- hexagonal TiPtGa in P63/mmc, (11-20) surface, 8.7 Å thick film: PBEsol density of states N(E) averaged over approximately EF ± 0.2 eV 0.829 states/eV per atom
- monoclinic Ca2PtAs2 in C2/m, (001) surface, 9.6 Å thick film: PBEsol density of states N(E) averaged over approximately EF ± 0.2 eV 0.581 states/eV per atom
- monoclinic Cu5Sb in C2/m: LDA density of states N(E) averaged over approximately EF ± 0.2 eV 0.261 states/eV per atom
- rhombohedral SrAu6Si in R-3m, (10-10) surface, 3.9 Å thick film: vdW-DF2 density of states N(E) averaged over approximately EF ± 0.2 eV 0.258 states/eV per atom
- YZnSn2, (100) film, about 9 Å thick, with Si for the outermost Sn: HSE06 density of states N(E) averaged over approximately EF ± 0.2 eV 0.315 states/eV per atom
- Mg2Sn5 in P4/mbm, (101) surface, 7.7 Å film: r2SCAN+D3(BJ)-ATM density of states N(E) averaged over approximately EF ± 0.2 eV 0.411 states/eV per atom
- LaPtGa3 in I4mm: r2SCAN+SOC density of states N(E) averaged over approximately EF ± 0.2 eV 0.426 states/eV per atom
- orthorhombic V3B4 in Immm, (010) surface, 4.5 Å thick film: PBEsol density of states N(E) averaged over approximately EF ± 0.2 eV 0.883 states/eV per atom